A surface Ge atom (bonded to 3 Ge, and to Al of the adsorbate; 0.2 Å below the adsorbate-free surface's top heavy atom) beside intact adsorbed AlEt3 on bare Ge(100), with buckled dimers (p(2×2)) (coverage 0.78 per nm²) was studied in PBEsol ΔSCF on r2SCAN+rVV10 geometries (remark: its lab check passed, but had no case like this; a 3p hole stands in for the 3d one; at best metastable, as a reacted form is lower), where its binding energy E_b of the germanium 3d5/2 level with respect to the vacuum level of the surface without adsorbates (calibrated to one measured line) equals 33.46 eV and its Ge 3d5/2 chemical shift referenced to the substrate's own Ge 3d5/2 line equals -0.36 eV.